First-principles data

1. Ga<sub>3</sub>In<sub>5</sub>O<sub>12</sub> (P1, triclinic), -1% (001) biaxial strain: DFT (PBE) electron effective mass 0.15 m_e
2. HfSi<sub>2</sub>N<sub>4</sub> (Cc, monoclinic), -3.6% strain applied along the [100] axis: DFT (PBE) electron effective mass 0.51 m_e
3. Al<sub>3</sub>ScN<sub>4</sub> (P3m1, trigonal): DFT (PBE) electron effective mass 0.93 m_e
4. ZnBAlS4 (I-4): DFT (LDA) electron effective mass 0.69 m_e
5. SnZrSr<sub>2</sub>O<sub>6</sub> (P4/mmm, tetragonal): DFT (PBE) electron effective mass 0.33 m_e
6. GeSi3O8 (Cmmm), +3% biaxial strain in the (001) plane, other dimensions held: DFT (PBEsol) electron effective mass 0.38 m_e
7. PZT 50/50 (P4/mmm, tetragonal), at 5 GPa: DFT (PBEsol) (remark: doubtful) electron effective mass 0.26 m_e
8. copper(I) sulfide (P4<sub>3</sub>2<sub>1</sub>2, tetragonal), [110] axis strained by +1%, remaining dimensions unchanged: DFT (PBEsol) electron effective mass 0.29 m_e
9. rutile magnesium fluoride (P4<sub>2</sub>/mnm, tetragonal), +0.8% strain applied along the [110] axis: PBEsol+D3 electron effective mass 0.52 m_e
10. Al2Ga3P5 (R3m): DFT (PBEsol) electron effective mass 0.36 m_e
11. Tl<sub>2</sub>ClI (Amm2, orthorhombic): WC electron effective mass 0.52 m_e
12. LiNaS<sub>2</sub> (P6<sub>3</sub>/mmc, hexagonal), -1.6% strain applied along the [1-100] axis: RPBE (remark: doubtful: the differences between the cells may be largely numerical noise or rounding) electron effective mass 0.44 m_e